When TiCuO3 [P-1, triclinic] (start: r²SCAN) is calculated with spin-polarised G₀W₀@r²SCAN (with r²SCAN+U's spin-orbit coupling added), the fundamental gap from one-shot GW on top of r2SCAN with SOC included is 2.50 eV, the exchange splitting of the conduction band edge from G0W0 on top of r2SCAN including spin-orbit coupling is 0.00 eV and the spin-orbit-corrected offset of the lowest empty d level above EC in single-shot GW starting from r2SCAN is 0.00 eV.

We ran spin-polarised G₀W₀@r²SCAN (with r²SCAN+U's spin-orbit coupling added) on ZrMoO4 [I41/amd] (start: r²SCAN) and found that its fundamental gap from one-shot GW on top of r2SCAN with SOC included is 2.58 eV, its exchange splitting of the conduction band edge from G0W0 on top of r2SCAN including spin-orbit coupling is 0.32 eV and its spin-orbit-corrected offset of the lowest empty d level above EC in single-shot GW starting from r2SCAN is 0.00 eV.